Simulation summary

SiH$_{2}$I$_{2}$ adsorbed on the clean InP(110) surface, coverage 0.68 per nm², reacted: split into SiH2I (on In and P) and I (on In), 1 I-Si bond opened by ωB97M-V//r2SCAN+rVV10 (remark: the same calculation in r2SCAN+rVV10 missed its lab check; other products may be lower) => reaction energy for chemisorption from the gas, with reaction at the surface (negative = exothermic) -2.14 eV
Li$_{2}$AgAl [F$\bar{4}$3m, #216], structure optimized with r2SCAN by HSE06 => average Fermi velocity 12.1 ×10⁵ m/s
reaction IrH(PF3)4(g) + SiHCl3(g) + 1/2 H2(g) → IrSi(s) + 4 PF3(g) + 3 HCl(g) by rev-vdW-DF2 (remark: this method missed its lab check, putting depositions too far uphill) => reaction energy (electronic) 2.89 eV, reaction free energy at 200 °C with each gas at 1 bar -0.67 eV, reaction free energy at 300 °C with each gas at 1 bar -1.35 eV, reaction free energy at 400 °C with each gas at 1 bar -2.02 eV
diamond-cubic Ge [Fd-3m], Cd on Ge's site, charge -2, no free-carrier scattering, 1e20 defects/cm³, 300 K, relaxation-time approximation by r2SCAN + T-matrix and Boltzmann transport (remark: this method missed its lab check on dopants that give free carriers) => phonon frequency at 50% cumulative lattice thermal conductivity 1.1 THz, phonon MFP Λ at κ$_{cum}$/κ$_{L}$ = 50% 610 nm